Simulation summary

Calculations on the BaCP$_{2}$(10$\bar{1}$0) surface (No. 166) (4.5-Å-thick slab) with GGA-PBEsol yield an electron affinity of 3.1 eV.
Calculations on the lithium metagermanate(110) surface (No. 36) (14.3-Å-thick slab) with HSE06@PBE yield an electron affinity of 2.2 eV.
Calculations on a 2D slab of Hg$_{2}$GeO$_{4}$ (No. 70) (thickness 1 layer) with PBE+D3(BJ) yield an electron affinity of 4.2 eV.
With HSEsol, we obtain for a sheet of HfTiAs2Br2 (Pm) (1L) (remark: doubtful) an electron affinity of 3.6 eV.
Calculations on a 2D slab of nickel(IV) oxide (in-plane strain ε$_{xx}$ = ε$_{yy}$ = -1.5%) with PBEsol+U yield an electron affinity of 6.9 eV.
With PBE+D3(BJ), we obtain for the ordered Mg$_{0.75}$Zn$_{0.25}$O(110) surface (No. 123) (8.5-Å-thick slab) an electron affinity of 2.3 eV.
Calculations on a 2D slab of CdMnBr$_{2}$Cl$_{2}$ with rSCAN yield an electron affinity of 3.9 eV.
Calculations on a 2D slab of brucite MgH$_{2}$O$_{2}$ (3 ML) with r2SCAN+D4 yield an electron affinity of 0.6 eV.
With GGA-PBEsol, we obtain for a sheet of GeSb2Se2Te2 (R3m) (1 layer) (remark: doubtful) an electron affinity of 4.8 eV.
With r²SCAN, we obtain for the KHgAs(11$\bar{2}$0) surface (No. 194) (4.5-Å-thick slab) an electron affinity of 1.5 eV.
As measured, TiO2 (phase not stated) has an electron affinity of 4.2 eV (approximate, solar cell photoanode). Calculations on a (001)-oriented surface of titanium(IV) oxide(B) (18.8-Å-thick slab) with PW91 yield an electron affinity of 4.2 eV.
With RPBE, we obtain for the (100) surface of InGaN2 (Pmn21) (5.0 Å film) an electron affinity of 4.2 eV.